Simulation summary

crystal & case & method & remark & core-level Y 3d binding-energy shift (relative to the same site in the perfect crystal) [eV] & core-level Y 3d binding-energy shift (relative to the mean over Y's sites in the perfect crystal) [eV] & initial-state part of the Y 3d shift (relative to the same site in the perfect crystal) [eV] & final-state (screening) part of the Y 3d shift (relative to the same site in the perfect crystal) [eV] \\
\hline
cubic yttrium oxide & pair made of Ge replacing Y and an O vacancy defect, charge +1, on the Y site with 6 O at 2.25 to 2.33 Å, atom: Y with 5 O at 2.19 to 2.28 Å, 2.4 Å from the defect & r²SCAN ΔSCF & such values missed their lab check, which had only other elements & 0.48 & 0.45 & 0.60 & -0.12 \\